When Zr2AgCu (P4mm) is calculated with DFT-HSE06, the bulk modulus B0 is 114 GPa.
When scandium vanadium nitride (ScVN₂) (R3̄m) is calculated with DFT-PBEsol, the bulk modulus B0 is 275 GPa.